With r2SCAN meta-GGA, we obtain for monoclinic Fe$_8$Co$_3$ in C2/m a mean atomic volume of 11.5 Å^3/atom.